Simulation summary

- Th3TeO8 (Cm, #8): r2SCAN+rVV10 net magnetization 0.00 μ_B/atom
- TaYN2 (Pnma, #62): DFT-r2SCAN net magnetization 0.00 μ_B/atom
- Gd4Cr4SiO20 (I41/a): DFT-r2SCAN bulk modulus B 100 GPa
- Ni11Ta2Ti2Te (I-4m2, #119): DFT-r2SCAN volumetric mass density 9.64 g/cm^3, formation energy with respect to competing phases 54 meV per atom, cohesive energy 5.30 eV per atom, DOS at the Fermi level 0.41 per eV per atom
- GeSbSe (C2/m, #12): r2SCAN+rVV10 volumetric mass density 5.33 g/cm^3, formation energy with respect to competing phases 65 meV per atom, cohesive energy 3.27 eV per atom
- Co8OsO32S7 (Pm, #6): DFT-HSE06 volumetric mass density 4.17 g/cm^3, formation energy with respect to competing phases 29 meV per atom
- Mg18GeSe6S13 (R3, #146): evGW0 calculated energy band gap 3.77 eV
- Mn4Sb2O9 (P-1, #2): r2SCAN+U formation energy from the elements -1.88 eV per atom